Computed values

r2SCAN+rVV10 predicts that elpasolite ScKCs<sub>2</sub>Cl<sub>6</sub> (Fm-3m, #225) has a V/N of 31.5 Å^3/atom. r2SCAN+SOC predicts that n-type carriers in ordered Ba<sub>0.5</sub>Ca<sub>1.5</sub>Si<sub>5</sub>O<sub>3</sub>N<sub>6</sub> (P1, #1) has a S at carrier concentration 1e+18 cm⁻³ and T = 300 K of -503 μV/K, a S at carrier concentration 1e+19 cm⁻³ and T = 300 K of -307 μV/K, a S at carrier concentration 1e+20 cm⁻³ and T = 300 K of -126 μV/K and a S at carrier concentration 1e+21 cm⁻³ and T = 300 K of -17 μV/K.